the reaction BHN(CH3)2* → BN(CH3)2* + H* on Mo(321) was studied in harmonic transition-state theory on rev-vdW-DF2 (remark: this method missed its lab check on barriers), where its log10 of the forward rate constant in s⁻¹ at 200 °C equals 11.9, its log10 of the forward rate constant in s⁻¹ at 300 °C equals 12.1, its log10 of the forward rate constant in s⁻¹ at 400 °C equals 12.3 and its base-10 logarithm of the per-site reverse rate constant in s⁻¹ at 300 °C and unit coverages equals 8.4. *Ru(CH3) → *Ru + *CH3 on Ru(0001) was studied in harmonic transition-state theory on rev-vdW-DF2 (remark: this method missed its lab check on barriers), where its log10 of the forward rate constant in s⁻¹ at 200 °C equals 6.4, its log10 of the forward rate constant in s⁻¹ at 300 °C equals 7.3, its log10 of the forward rate constant in s⁻¹ at 400 °C equals 8.0 and its base-10 logarithm of the per-site reverse rate constant in s⁻¹ at 300 °C and unit coverages equals 7.6.